crystal, case, theory, remark, result
pristine Cu(111), "ordered monolayer of the sulfonic acid C18H38O3S (R-SO3H → RSO3* + ½ H2, R = octadecyl), 1-molecule cell, 3.64 molecules/nm²", optB88-vdW on rev-vdW-DF2 geometries, this kind of calculation missed its lab check; such changes were mostly too negative; noisy by about 0.05 eV, work-function modification Δϕ due to the coating 0.08 eV
bare W(110), "ordered monolayer of the carboxylic acid C11H5F17O2 (R-COOH → RCOO* + ½ H2, R = 1H,1H,2H,2H-perfluorodecyl), 3.54 molecules per nm², 1 per cell", rev-vdW-DF2, "this kind of calculation missed its lab check; such changes were mostly too negative; a carboxylate has bent over, and binds through its carbon too", work-function modification Δϕ due to the coating 0.80 eV
bare TiN(100), "ordered monolayer of the alkyne C14H26 (R-C≡CH → RCC* + ½ H2, R = dodecyl), 3.2 molecules per nm², 2 per cell", rev-vdW-DF2, this kind of calculation missed its lab check; such changes were mostly too negative, work-function modification Δϕ due to the coating 0.72 eV
clean (0001) facet of α-phase Al2O3, "ordered monolayer of the alcohol C8H18O (R-OH → RO* + H*, R = octyl, H* on a surface anion), 2-molecule cell, 3.41 molecules/nm²", optB88-vdW on rev-vdW-DF2 geometries, "this kind of calculation missed its lab check; such changes were mostly too negative; protons moved, so the layer isn't quite the equation's product; a surface atom has sunk, which raises the work function, and another form may be as low", "work function change upon coating (vacuum level shift, no band bending) -0.41 eV"
pristine Au(111), "ordered monolayer of the phosphonic acid C12H27O3P (R-PO(OH)2 → RPO3* + H2, R = dodecyl), 2-molecule cell, 3.92 molecules/nm²", rev-vdW-DF2, this kind of calculation missed its lab check; such changes were mostly too negative; without the herringbone reconstruction, work-function modification Δϕ due to the coating 0.03 eV
pristine Mo(110), "ordered monolayer of the alcohol C18H38O (R-OH → RO* + ½ H2, R = octadecyl), 2-molecule cell, 4.09 molecules/nm²", optB88-vdW on rev-vdW-DF2 geometries, this kind of calculation missed its lab check; such changes were mostly too negative; noisy by about 0.05 eV, work-function modification Δϕ due to the coating -1.97 eV
pristine Co(0001), "ordered monolayer of the phosphonic acid C12H27O3P (R-PO(OH)2 → RPO3H* + ½ H2, R = dodecyl), 1-molecule cell, 3.81 molecules/nm²", optB88-vdW on rev-vdW-DF2 geometries, this kind of calculation missed its lab check; such changes were mostly too negative; noisy by about 0.05 eV, work-function modification Δϕ due to the coating -1.43 eV
bare rutile TiO2(110), "ordered monolayer of the thiol C8H18S (R-SH → RS* + H*, R = octyl, H* on a surface anion), 2-molecule cell, 5.23 molecules/nm²", r2SCAN+rVV10 on rev-vdW-DF2 geometries, "this kind of calculation missed its lab check; sensitive to the slab's thickness; such changes were mostly too negative; not every molecule is bonded to the surface; protons moved, so the layer isn't quite the equation's product", "work function change upon coating (vacuum level shift, no band bending) -1.60 eV"
(001) face of bare monoclinic HfO2, "ordered monolayer of the thiol C2H6S (R-SH → RS* + H*, R = ethyl, H* on a surface anion), 2-molecule cell, 2.53 molecules/nm²", rev-vdW-DF2, this kind of calculation missed its lab check; such changes were mostly too negative, "work function change upon coating (vacuum level shift, no band bending) -0.89 eV"
(001) face of bare monoclinic WO3, "ordered monolayer of the carboxylic acid C11H5F17O2 (R-COOH → RCOO* + H*, R = 1H,1H,2H,2H-perfluorodecyl, H* on a surface anion), 2-molecule cell, 3.69 molecules/nm²", optB88-vdW on rev-vdW-DF2 geometries, "this kind of calculation missed its lab check; such changes were mostly too negative; protons moved, so the layer isn't quite the equation's product", "work function change upon coating (vacuum level shift, no band bending) -0.62 eV"
pristine Ru(0001), "ordered monolayer of the sulfonic acid C12H26O3S (R-SO3H → RSO3* + ½ H2, R = dodecyl), 1-molecule cell, 3.97 molecules/nm²", BEEF-vdW on rev-vdW-DF2 geometries, this kind of calculation missed its lab check; such changes were mostly too negative, work-function modification Δϕ due to the coating -2.66 eV
β-Si3N4(0001) with surface densities of 6.0 nm⁻² for OH and 6.0 nm⁻² for NH, "ordered monolayer of the silanetriol C4H12O3Si (O-H* + R-Si(OH)3 → O-Si(OH)2R* + H2O, R = butyl), 1-molecule cell, 2 molecules/nm²", optB88-vdW on rev-vdW-DF2 geometries, this kind of calculation missed its lab check; such changes were mostly too negative; the silanes aren't cross-linked, "work function change upon coating (vacuum level shift, no band bending) -0.35 eV"